{"formula": "monoclinic InGaZnO4", "sg": "P2/m", "case": "substitutional gold impurity at the gallium site, with its cations ordered, net spin 1 μB at charge +1 and 0 μB at charge 0", "xc": "HISS", "mass-weighted lattice relaxation ΔQ between the +1 and 0 charge states [amu^½ Å]": 2.78, "peak atomic displacement for the +1/0 charge-state pair [Å]": 0.16}
{"formula": "amorphous SiO2 with 4.1 OH per nm²", "case": "HfCl4 adsorbed on a full inhibitor layer of benzotriazole (bound by benzotriazole + OH* → C6H4N3* + H2O; 2.1 per nm²), less one molecule per cell,, 1.45 nm² cell, gas at 10 Pa", "xc": "transition-state theory on ωB97M-V//r²SCAN+rVV10", "remark": "not checked against measurements; one patch of a glass that a learned potential made; the reference layer relaxed to a lower form; the slab has a lower form; with estimated vibrations", "log10(equilibrium coverage) of the molecularly adsorbed species at 250 °C, as a fraction of sites and with reactions neglected": 0.0}